{"compound": "adatom of S on the S face on free-standing monolayer WSSe (Janus 2H)", "method": "hybrid DFT (HSE06)", "remark": "not checked against measurements", "binding energy of the free neutral atom to the sheet (positive if bound) [eV]": 1.53}
{"compound": "β-Si3N4(0001) with 6.0 NH2/nm² and 6.0 NH/nm²", "system": "band of the N-H stretch of hydrogen-bonded NH2 bonded to two Si (the lower in wavenumber of 2 such; one mode per cell) at the reacting site before the step N-MoF5* + N2H4 → N-MoF4(NHNH2)* + HF (earlier: MoF6 binds at N-H and loses F as HF; one surface proton had also moved), 1.5 nm² cell", "method": "r²SCAN+rVV10", "remark": "such values missed their lab check in r2SCAN+rVV10; rough for a hydrogen-bonded group", "Morse estimate of the anharmonic vibrational wave number [cm-1]": 2693}